Simulation summary

## Pb4ZnTe5 (space group C2/m)
HSE06 results
volume per atom: 32.7 Å^3/atom